Simulation summary

r2SCAN shifted to the HSE06 gap+SOC predicts that zavaritskite (BiOF) in P4/nmm has an absorption threshold for vertical transitions at α = 1 μm⁻¹ of 4.00 eV, a calculated absorption threshold measured from the band-gap energy of 0.64 eV, an absorption threshold for vertical transitions at α = 10 μm⁻¹ of 4.73 eV, a direct contribution to the absorption coefficient at 589 nm of 0.00 per μm and an ideal PCE at 0.5 μm absorber thickness (direct transitions only) of 0.1 %.

r2SCAN+U+rVV10 shifted to the HSE06 gap gives Mg2NiBr6 in C2/m an absorption threshold for vertical transitions at α = 1 μm⁻¹ of 3.87 eV, a calculated absorption threshold measured from the band-gap energy of 0.20 eV, an absorption threshold for vertical transitions at α = 10 μm⁻¹ of 4.19 eV, a direct contribution to the absorption coefficient at 589 nm of 0.00 per μm and an ideal PCE at 0.5 μm absorber thickness (direct transitions only) of 0.2 %.

r2SCAN shifted to the HSE06 gap+SOC predicts that RbLiPbCl₄ in P2₁/m has an absorption threshold for vertical transitions at α = 1 μm⁻¹ of 4.39 eV, a calculated absorption threshold measured from the band-gap energy of 0.03 eV, an absorption threshold for vertical transitions at α = 10 μm⁻¹ of 4.41 eV, a direct contribution to the absorption coefficient at 589 nm of 0.00 per μm and an ideal PCE at 0.5 μm absorber thickness (direct transitions only) of 0.0 %.

r2SCAN+rVV10 shifted to the HSE06 gap predicts that Ca₂TeI₂ in P-3m1 has an absorption threshold for vertical transitions at α = 1 μm⁻¹ of 4.12 eV, a calculated absorption threshold measured from the band-gap energy of 0.78 eV, an absorption threshold for vertical transitions at α = 10 μm⁻¹ of 4.20 eV, a direct contribution to the absorption coefficient at 589 nm of 0.00 per μm and an ideal PCE at 0.5 μm absorber thickness (direct transitions only) of 0.0 %.

r2SCAN+rVV10 shifted to the HSE06 gap predicts that C₇H₁₀CuF₆NS₂ in C2/c has an absorption threshold for vertical transitions at α = 1 μm⁻¹ of 3.36 eV, a calculated absorption threshold measured from the band-gap energy of 0.08 eV, an absorption threshold for vertical transitions at α = 10 μm⁻¹ of 3.92 eV, a direct contribution to the absorption coefficient at 589 nm of 0.00 per μm and an ideal PCE at 0.5 μm absorber thickness (direct transitions only) of 1.3 %.

r2SCAN+rVV10 shifted to the HSE06 gap predicts that GdScH2Cl4 in P-6m2 has an absorption threshold for vertical transitions at α = 1 μm⁻¹ of 4.21 eV, a calculated absorption threshold measured from the band-gap energy of 0.00 eV, an absorption threshold for vertical transitions at α = 10 μm⁻¹ of 4.22 eV, a direct contribution to the absorption coefficient at 589 nm of 0.00 per μm and an ideal PCE at 0.5 μm absorber thickness (direct transitions only) of 0.0 %.

r2SCAN+rVV10 shifted to the HSE06 gap gives C₆H₁₄CuN₄O₁₂ in P-1 an absorption threshold for vertical transitions at α = 1 μm⁻¹ of 5.19 eV, a calculated absorption threshold measured from the band-gap energy of 0.91 eV, an absorption threshold for vertical transitions at α = 10 μm⁻¹ of 6.60 eV, a direct contribution to the absorption coefficient at 589 nm of 0.00 per μm and an ideal PCE at 0.5 μm absorber thickness (direct transitions only) of 0.0 %.

r2SCAN+rVV10 shifted to the HSE06 gap gives NaTlReCl₆ in P-31c an absorption threshold for vertical transitions at α = 1 μm⁻¹ of 2.90 eV, a calculated absorption threshold measured from the band-gap energy of 0.09 eV, an absorption threshold for vertical transitions at α = 10 μm⁻¹ of 3.07 eV, a direct contribution to the absorption coefficient at 589 nm of 0.00 per μm and an ideal PCE at 0.5 μm absorber thickness (direct transitions only) of 4.8 %.

r2SCAN+U shifted to the HSE06 gap gives LiSrFeF6 in P21/c an absorption threshold for vertical transitions at α = 1 μm⁻¹ of 6.24 eV, a calculated absorption threshold measured from the band-gap energy of 0.86 eV, an absorption threshold for vertical transitions at α = 10 μm⁻¹ of 6.30 eV, a direct contribution to the absorption coefficient at 589 nm of 0.00 per μm and an ideal PCE at 0.5 μm absorber thickness (direct transitions only) of 0.0 %.

r2SCAN+rVV10 shifted to the HSE06 gap predicts that RbCmSe₂ in R-3m has an absorption threshold for vertical transitions at α = 1 μm⁻¹ of 2.84 eV, a calculated absorption threshold measured from the band-gap energy of 0.13 eV, an absorption threshold for vertical transitions at α = 10 μm⁻¹ of 3.43 eV, a direct contribution to the absorption coefficient at 589 nm of 0.00 per μm and an ideal PCE at 0.5 μm absorber thickness (direct transitions only) of 6.1 %.

r2SCAN shifted to the HSE06 gap gives Ba₂NpF₈ in C2/m an absorption threshold for vertical transitions at α = 1 μm⁻¹ of 4.57 eV, a calculated absorption threshold measured from the band-gap energy of 0.59 eV, an absorption threshold for vertical transitions at α = 10 μm⁻¹ of 7.42 eV, a direct contribution to the absorption coefficient at 589 nm of 0.00 per μm and an ideal PCE at 0.5 μm absorber thickness (direct transitions only) of 0.0 %.

r2SCAN+U shifted to the HSE06 gap predicts that Rb₃Hg₂NiF₉ in P-3m1 has an absorption threshold for vertical transitions at α = 1 μm⁻¹ of 4.28 eV, a calculated absorption threshold measured from the band-gap energy of 1.30 eV, an absorption threshold for vertical transitions at α = 10 μm⁻¹ of 5.32 eV, a direct contribution to the absorption coefficient at 589 nm of 0.00 per μm and an ideal PCE at 0.5 μm absorber thickness (direct transitions only) of 0.2 %.

r2SCAN+rVV10 shifted to the HSE06 gap gives Cs4ZnO3 in P21/c an absorption threshold for vertical transitions at α = 1 μm⁻¹ of 3.44 eV, a calculated absorption threshold measured from the band-gap energy of 0.20 eV, an absorption threshold for vertical transitions at α = 10 μm⁻¹ of 4.12 eV, a direct contribution to the absorption coefficient at 589 nm of 0.00 per μm and an ideal PCE at 0.5 μm absorber thickness (direct transitions only) of 1.5 %.

r2SCAN+rVV10 shifted to the HSE06 gap predicts that Sr₂SnS₄ in P2₁/m has an absorption threshold for vertical transitions at α = 1 μm⁻¹ of 3.20 eV, a calculated absorption threshold measured from the band-gap energy of 0.05 eV, an absorption threshold for vertical transitions at α = 10 μm⁻¹ of 3.91 eV, a direct contribution to the absorption coefficient at 589 nm of 0.00 per μm and an ideal PCE at 0.5 μm absorber thickness (direct transitions only) of 2.7 %.

r2SCAN+rVV10 shifted to the HSE06 gap predicts that C₁₈H₁₂Br₂O₂ in P2₁ has an absorption threshold for vertical transitions at α = 1 μm⁻¹ of 2.85 eV, a calculated absorption threshold measured from the band-gap energy of 0.28 eV, an absorption threshold for vertical transitions at α = 10 μm⁻¹ of 2.88 eV, a direct contribution to the absorption coefficient at 589 nm of 0.00 per μm and an ideal PCE at 0.5 μm absorber thickness (direct transitions only) of 5.6 %.

r2SCAN+rVV10 shifted to the HSE06 gap predicts that C₅H₈LiNO₄ in P2₁2₁2₁ has an absorption threshold for vertical transitions at α = 1 μm⁻¹ of 6.39 eV, a calculated absorption threshold measured from the band-gap energy of 0.07 eV, an absorption threshold for vertical transitions at α = 10 μm⁻¹ of 6.49 eV, a direct contribution to the absorption coefficient at 589 nm of 0.00 per μm and an ideal PCE at 0.5 μm absorber thickness (direct transitions only) of 0.0 %.

r2SCAN shifted to the HSE06 gap predicts that Ba₂MgF₆ in P-3m1 has an absorption threshold for vertical transitions at α = 1 μm⁻¹ of 9.87 eV, a calculated absorption threshold measured from the band-gap energy of 0.30 eV, an absorption threshold for vertical transitions at α = 10 μm⁻¹ of 10.07 eV, a direct contribution to the absorption coefficient at 589 nm of 0.00 per μm and an ideal PCE at 0.5 μm absorber thickness (direct transitions only) of 0.0 %.

r2SCAN+rVV10 shifted to the HSE06 gap predicts that Na₂AgBiBr₆ in R3 has an absorption threshold for vertical transitions at α = 1 μm⁻¹ of 3.77 eV, a calculated absorption threshold measured from the band-gap energy of 0.50 eV, an absorption threshold for vertical transitions at α = 10 μm⁻¹ of 3.79 eV, a direct contribution to the absorption coefficient at 589 nm of 0.00 per μm and an ideal PCE at 0.5 μm absorber thickness (direct transitions only) of 0.3 %.

r2SCAN+rVV10 shifted to the HSE06 gap gives KYMgS₃ in P2₁/m an absorption threshold for vertical transitions at α = 1 μm⁻¹ of 4.19 eV, a calculated absorption threshold measured from the band-gap energy of 0.44 eV, an absorption threshold for vertical transitions at α = 10 μm⁻¹ of 4.47 eV, a direct contribution to the absorption coefficient at 589 nm of 0.00 per μm and an ideal PCE at 0.5 μm absorber thickness (direct transitions only) of 0.0 %.

r2SCAN shifted to the HSE06 gap+SOC predicts that KBiMgF₆ in P-31c has an absorption threshold for vertical transitions at α = 1 μm⁻¹ of 5.54 eV, a calculated absorption threshold measured from the band-gap energy of 0.17 eV, an absorption threshold for vertical transitions at α = 10 μm⁻¹ of 5.54 eV, a direct contribution to the absorption coefficient at 589 nm of 0.00 per μm and an ideal PCE at 0.5 μm absorber thickness (direct transitions only) of 0.0 %.

r2SCAN shifted to the HSE06 gap gives Li4P2O7 in P-1 an absorption threshold for vertical transitions at α = 1 μm⁻¹ of 8.46 eV, a calculated absorption threshold measured from the band-gap energy of 0.77 eV, an absorption threshold for vertical transitions at α = 10 μm⁻¹ of 9.31 eV, a direct contribution to the absorption coefficient at 589 nm of 0.00 per μm and an ideal PCE at 0.5 μm absorber thickness (direct transitions only) of 0.0 %.

r2SCAN+rVV10 shifted to the HSE06 gap predicts that C8H4F6N4Zn in P64 has an absorption threshold for vertical transitions at α = 1 μm⁻¹ of 5.78 eV, a calculated absorption threshold measured from the band-gap energy of 0.08 eV, an absorption threshold for vertical transitions at α = 10 μm⁻¹ of 5.78 eV, a direct contribution to the absorption coefficient at 589 nm of 0.00 per μm and an ideal PCE at 0.5 μm absorber thickness (direct transitions only) of 0.0 %.

r2SCAN+rVV10 shifted to the HSE06 gap predicts that Cs₂Li₂SrBr₆ in C2/m has an absorption threshold for vertical transitions at α = 1 μm⁻¹ of 5.73 eV, a calculated absorption threshold measured from the band-gap energy of 0.23 eV, an absorption threshold for vertical transitions at α = 10 μm⁻¹ of 6.50 eV, a direct contribution to the absorption coefficient at 589 nm of 0.00 per μm and an ideal PCE at 0.5 μm absorber thickness (direct transitions only) of 0.0 %.

r2SCAN shifted to the HSE06 gap predicts that Lu(SeO₃)Cl in Pnma has an absorption threshold for vertical transitions at α = 1 μm⁻¹ of 6.08 eV, a calculated absorption threshold measured from the band-gap energy of 0.08 eV, an absorption threshold for vertical transitions at α = 10 μm⁻¹ of 6.13 eV, a direct contribution to the absorption coefficient at 589 nm of 0.00 per μm and an ideal PCE at 0.5 μm absorber thickness (direct transitions only) of 0.0 %.

r2SCAN+U shifted to the HSE06 gap predicts that MnP₂O₇ in P-1 has an absorption threshold for vertical transitions at α = 1 μm⁻¹ of 3.38 eV, a calculated absorption threshold measured from the band-gap energy of 0.24 eV, an absorption threshold for vertical transitions at α = 10 μm⁻¹ of 3.59 eV, a direct contribution to the absorption coefficient at 589 nm of 0.00 per μm and an ideal PCE at 0.5 μm absorber thickness (direct transitions only) of 1.8 %.

r2SCAN+rVV10 shifted to the HSE06 gap predicts that KLiPuCl₆ in P-31c has an absorption threshold for vertical transitions at α = 1 μm⁻¹ of 3.47 eV, a calculated absorption threshold measured from the band-gap energy of 0.49 eV, an absorption threshold for vertical transitions at α = 10 μm⁻¹ of 4.13 eV, a direct contribution to the absorption coefficient at 589 nm of 0.00 per μm and an ideal PCE at 0.5 μm absorber thickness (direct transitions only) of 1.8 %.

r2SCAN shifted to the HSE06 gap+SOC predicts that Rb3PbCl5 in Pnma has an absorption threshold for vertical transitions at α = 1 μm⁻¹ of 4.66 eV, a calculated absorption threshold measured from the band-gap energy of 0.01 eV, an absorption threshold for vertical transitions at α = 10 μm⁻¹ of 4.67 eV, a direct contribution to the absorption coefficient at 589 nm of 0.00 per μm and an ideal PCE at 0.5 μm absorber thickness (direct transitions only) of 0.0 %.

r2SCAN shifted to the HSE06 gap predicts that Ca₃Be₂(HPO₄)₂(PO₄)₂·4H₂O in P-1 has an absorption threshold for vertical transitions at α = 1 μm⁻¹ of 8.35 eV, a calculated absorption threshold measured from the band-gap energy of 1.03 eV, an absorption threshold for vertical transitions at α = 10 μm⁻¹ of 8.95 eV, a direct contribution to the absorption coefficient at 589 nm of 0.00 per μm and an ideal PCE at 0.5 μm absorber thickness (direct transitions only) of 0.0 %.

r2SCAN+U+rVV10 shifted to the HSE06 gap predicts that Fr₃NaMn₂Cl₈ in P-3m1 has an absorption threshold for vertical transitions at α = 1 μm⁻¹ of 5.40 eV, a calculated absorption threshold measured from the band-gap energy of 0.11 eV, an absorption threshold for vertical transitions at α = 10 μm⁻¹ of 6.72 eV, a direct contribution to the absorption coefficient at 589 nm of 0.00 per μm and an ideal PCE at 0.5 μm absorber thickness (direct transitions only) of 0.0 %.

r2SCAN shifted to the HSE06 gap predicts that Ba₂AgF₈ in Immm has an absorption threshold for vertical transitions at α = 1 μm⁻¹ of 3.14 eV, a calculated absorption threshold measured from the band-gap energy of 0.11 eV, an absorption threshold for vertical transitions at α = 10 μm⁻¹ of 3.79 eV, a direct contribution to the absorption coefficient at 589 nm of 0.00 per μm and an ideal PCE at 0.5 μm absorber thickness (direct transitions only) of 3.0 %.

r2SCAN shifted to the HSE06 gap gives Pu(NO₂)₃ in R3m an absorption threshold for vertical transitions at α = 1 μm⁻¹ of 3.18 eV, a calculated absorption threshold measured from the band-gap energy of 0.04 eV, an absorption threshold for vertical transitions at α = 10 μm⁻¹ of 3.91 eV, a direct contribution to the absorption coefficient at 589 nm of 0.00 per μm and an ideal PCE at 0.5 μm absorber thickness (direct transitions only) of 2.6 %.

r2SCAN shifted to the HSE06 gap predicts that SrCaMgSi₂O₇ in P2₁ has an absorption threshold for vertical transitions at α = 1 μm⁻¹ of 6.88 eV, a calculated absorption threshold measured from the band-gap energy of 0.57 eV, an absorption threshold for vertical transitions at α = 10 μm⁻¹ of 7.55 eV, a direct contribution to the absorption coefficient at 589 nm of 0.00 per μm and an ideal PCE at 0.5 μm absorber thickness (direct transitions only) of 0.0 %.